First-principles data

compound	theory	remark	reaction energy E_rxn, non-interacting separate adsorbates [eV]
reaction Rh(Cp)* + O* → Rh* + cyclo[CH(O)CHCHCHCH]* on Rh(100)	optB88-vdW//rev-vdW-DF2	this method puts whole depositions too far uphill	0.39